[r2SCAN+rVV10] adsorbate-free Ru (0001) facet, surface Ru atom (bonded to 9 Ru, and to Cl of the adsorbate; level with the adsorbate-free surface's top heavy atom; one of 7 alike) beside the adsorbed product of the step TiCl4 → TiCl3* + Cl*, coverage 0.99 per nm² (remark: the product may have lower forms): shortest Ru–Ru bond length = 2.58 Å, Ru-Ru bond length (max) = 2.75 Å, ruthenium–chlorine bond distance to the adsorbate = 2.63 Å